Calculated properties

1. the reaction Ru(dmbd)(CO)3(g) + 3 CH3OH(g) → Ru(s) + dmbd(g) + 3/2 CO2(g) + 3 HCHO(g) + 3/2 CH4(g), dmbd: 2,3-dimethylbutadiene: ωB97M(2) with measured sublimation enthalpies (remark: the same calculation in ωB97M-V missed its lab check) enthalpy change of the reaction at 298 K 1.34 eV
2. the reaction 2 Zn(C2H5)2(g) + MoO2I2(g) → Mo(s) + 2 Zn(C2H5)I(g) + C2H4(g) + 2 CO(g) + 3 H2(g): CCSD(T) with measured sublimation enthalpies enthalpy change of the reaction at 298 K 0.82 eV
3. rhodium deposition via Rh(CH2CHCH2)3(g) + 18 H2O(g) → Rh(s) + 9 CO2(g) + 51/2 H2(g): CCSD(T) with measured sublimation enthalpies enthalpy change of the reaction at 298 K 6.43 eV